DFT-r2SCAN predicts that YNi3Al4O12 [Im-3] has a modulus of rigidity of 145 GPa and a modulus of elasticity in tension of 361 GPa.
DFT-r2SCAN predicts that a (01-18) slab of BaIn2Pb2Sb2 [R-3m] has an electron work function of 3.42 eV.
DFT-r2SCAN predicts that LiPbMnTa2S5 [P3m1] has a net magnetic moment μ of 0.00 μB per atom.
r2SCAN+rVV10 predicts that Ca2Bi2(PO4)3Cl [P1] (remark: the crystal is unstable) has an O2 release energy of 4.21 eV per molecule.
r2SCAN+rVV10 predicts that K4Mg2TiIrO6F6 [I4/mmm] has a compression modulus of 120 GPa.
r2SCAN+U predicts that TaWO4 [Pmn21] has a net magnetic moment μ of 0.09 μB per atom.
DFT-r2SCAN gives barium manganite [P-6m2] a modulus of rigidity of 64 GPa and a modulus of elasticity in tension of 163 GPa.
DFT-r2SCAN predicts that MgAl3GeN5 [P21] has a ρ_calc of 3.77 g/cc, an E_hull (compound itself excluded from the hull) of 15 meV per atom and a cohesive energy of 5.29 eV per atom.
r2SCAN+rVV10 gives PdTe4 [Pmna] an average volume per atom of 28.1 Å³/atom.
DFT-r2SCAN predicts that Fe2CoBe [F-43m] has a largest site-resolved magnetic moment of 2.61 Bohr magnetons, a magnetization of 1.77 T, a magnitude of the spin polarisation of the Fermi-level density of states of 55 % and an E(lowest non-FM order) − E(FM) of 110 meV per magnetic atom.
DFT-r2SCAN gives Co2Hf2NbN5 [C2/m] a largest site-resolved magnetic moment of 2.13 Bohr magnetons, a magnetization of 0.00 T, a magnitude of the spin polarisation of the Fermi-level density of states of 0.00 % and an E(lowest non-FM order) − E(FM) of -78 meV per magnetic atom.
DFT-r2SCAN gives SrV2O4Se2 [P1] a formation energy of -2.17 eV per atom.
DFT-r2SCAN predicts that Mg2WFe [P4/nmm] has a ρ_calc of 6.57 g/cc, an E_hull (compound itself excluded from the hull) of 48 meV per atom, a cohesive energy of 3.97 eV per atom and a density of states at the Fermi level of 0.51 per eV per atom.
DFT-r2SCAN gives rock-salt strontium selenide [Fm-3m] (spin polarization neglected) a modulus of rigidity of 30 GPa and a modulus of elasticity in tension of 73.5 GPa.
r2SCAN+rVV10 gives NiMnTe3 [P3m1] a formation energy of -0.35 eV per atom.
r2SCAN+U gives CuGaCrO4 [Imma] an average volume per atom of 10.2 Å³/atom.